{"compound": "PtSe2(0001) (P-3m1) on top of GaAs(110) (F-43m)", "method": "r²SCAN+rVV10", "smallest cross-interface atomic separation [Å]": 3.22, "interface dipole [eV]": 0.26}
{"compound": "TaAs(103) (I41md) on top of Sb2AsS2(20-1) (C2/m)", "method": "r²SCAN+rVV10", "smallest cross-interface atomic separation [Å]": 2.98, "interface dipole [eV]": 0.45}
{"compound": "Pm-3m LaSn3(110) on F-43m BAs(110)", "method": "r²SCAN+rVV10", "smallest cross-interface atomic separation [Å]": 2.63, "interface dipole [eV]": -1.75}
{"compound": "Ta4N5(100) (I4/m) on top of Zn2V2O7(111) (C2/m)", "method": "r²SCAN+rVV10", "smallest cross-interface atomic separation [Å]": 1.94, "interface dipole [eV]": -2.12}
{"compound": "Mo(110) (Im-3m) on top of IrP3(100) (Im-3)", "method": "r²SCAN+rVV10", "smallest cross-interface atomic separation [Å]": 2.32, "interface dipole [eV]": -0.50}
{"compound": "YNbO4(22-1) (C2/c) on top of Si(111) (Fd-3m)", "method": "r²SCAN+rVV10", "smallest cross-interface atomic separation [Å]": 1.70}
{"compound": "CoSi2(110) (Fm-3m) on top of Li3N(10-10) (P6/mmm)", "method": "r²SCAN+rVV10", "smallest cross-interface atomic separation [Å]": 2.06, "interface dipole [eV]": 2.17}
{"compound": "P63/mmc La(0001) on R3c LiNbO3(11-20)", "method": "r²SCAN+rVV10", "smallest cross-interface atomic separation [Å]": 2.29, "interface dipole [eV]": -1.21}